At the mBEEF level, a Ge atom occupying a vanadium lattice site (Ge_V) in Pt3V (No. 221) (1/8 substitution) shows a density of states within about 0.4 eV of the Fermi energy of 0.796 states/eV per atom, a spin polarisation near the Fermi level of 51.39 % and a largest on-site spin moment of 1.878 μB.
According to HISS, Ca3Cu2Ga9 (Immm) has a density of states within about 0.4 eV of the Fermi energy of 0.180 states/eV per atom.
At the v2-sregTM level, a P atom occupying a Se lattice site (PSe) in CuTeSe (No. 198) (x_P = 12.5%) shows a density of states within about 0.4 eV of the Fermi energy of 0.622 states/eV per atom.
At the DFT-PBEsol level, a neutral Ba monovacancy (VBa) in Rh5Ba2Ge4 (No. 69) (periodic cell with 33 atoms) shows a density of states within about 0.4 eV of the Fermi energy of 0.387 states/eV per atom.
According to WC, Sn8Si4Ge11N (No. 38) has a density of states within about 0.4 eV of the Fermi energy of 0.216 states/eV per atom.
At the BEEF-vdW level, ZnAg6Au5 (No. 71) shows a density of states within about 0.4 eV of the Fermi energy of 0.268 states/eV per atom.
At the DFT-PBEsol level, a neutral Sn-on-Ge antisite in GeSi3C3Sn (Pm) (32-atom cell) shows a density of states within about 0.4 eV of the Fermi energy of 0.161 states/eV per atom.
At the DFT-r2SCAN level, Sn2Cu4Te5S (No. 1) shows a density of states within about 0.4 eV of the Fermi energy of 0.201 states/eV per atom and a mixing energy relative to Cu2SnS3 and Cu2SnTe3 in the Cc structure of 15.25 meV atom⁻¹.
According to vdW-DF3-opt1, L12 TiPd3 (Pm-3m) has a density of states within about 0.4 eV of the Fermi energy of 0.904 states/eV per atom.
According to DFT-r2SCAN, a neutral S monovacancy (VS) in Y6SiTe3S2 (No. 12) (periodic cell with 36 atoms) has a density of states within about 0.4 eV of the Fermi energy of 0.399 states/eV per atom.
According to DFT-PBEsol, a neutral He interstitial in Sc2TeSe (P-6m2) (36-atom cell) has a density of states within about 0.4 eV of the Fermi energy of 0.704 states/eV per atom.
According to DFT (LDA), a neutral Ni vacancy in Ni2Si3 (P63/mmc) (40-atom cell) has a density of states within about 0.4 eV of the Fermi energy of 0.287 states/eV per atom.
At the PBEsol+SOC level, Co2CeP2 (No. 139) shows a density of states within about 0.4 eV of the Fermi energy of 1.313 states/eV per atom, a largest on-site spin moment of 0.644 μB and a max. abs. orbital moment on a single atom of 0.079 μB.
According to DFT-r2SCAN, a neutral Mn-on-Cr antisite in CrMn2Al (P4/mmm) (32-atom cell) (remark: doubtful) has a density of states within about 0.4 eV of the Fermi energy of 0.641 states/eV per atom, a spin polarisation near the Fermi level of -26.06 %, a total spin magnetic moment of the cell of 36.14 μB and a largest on-site spin moment of 3.718 μB.
At the DFT-r2SCAN level, a Ni atom occupying a Cu lattice site (NiCu) in CuAgCo2 (No. 139) (1/9 substitution) shows a density of states within about 0.4 eV of the Fermi energy of 0.623 states/eV per atom, a spin polarisation near the Fermi level of -57.93 %, a total spin magnetic moment of the cell of 33.86 μB and a largest on-site spin moment of 1.958 μB.
At the DFT-PBEsol level, a neutral Ca monovacancy (VCa) (12-fold site) in AgCa5 (No. 12) (periodic cell with 36 atoms) shows a density of states within about 0.4 eV of the Fermi energy of 1.099 states/eV per atom.
At the r²SCAN+SOC level, GaZn4Au3La2 (No. 115) shows a density of states within about 0.4 eV of the Fermi energy of 0.576 states/eV per atom.
At the DFT-r2SCAN level, a neutral Pd-on-Mg antisite in MgPd2Ga (Fm-3m) (32-atom cell) shows a density of states within about 0.4 eV of the Fermi energy of 0.383 states/eV per atom.
According to DFT-HSE06, B substituting for C (next to 2 Hf and 4 V) in Hf2VC3 (I4/mmm) (1 in 15) has a density of states within about 0.4 eV of the Fermi energy of 0.190 states/eV per atom.
According to AM05, a Pb atom occupying a Si lattice site (PbSi) (site 2 of 3) in SnPt3La2Si4 (No. 21) (1/12 substitution) has a density of states within about 0.4 eV of the Fermi energy of 0.336 states/eV per atom.
According to N12, Re substituting for Ga in Heusler Co2MnGa (Fm-3m) (25% Re) has a density of states within about 0.4 eV of the Fermi energy of 0.585 states/eV per atom, a spin polarisation near the Fermi level of 37.45 %, a total spin magnetic moment of the cell of 19.84 μB and a largest on-site spin moment of 3.136 μB.
According to HISS, Ir5Ru4 (No. 139) has a density of states within about 0.4 eV of the Fermi energy of 0.690 states/eV per atom.
At the DFT-r2SCAN level, Ba6NO3F2 (C2/m) shows a density of states within about 0.4 eV of the Fermi energy of 0.195 states/eV per atom.
According to DFT-PBEsol, a neutral Al monovacancy (VAl) (site 2 of 2) in Al3Ru4Ti (No. 139) (periodic cell with 32 atoms) has a density of states within about 0.4 eV of the Fermi energy of 0.772 states/eV per atom.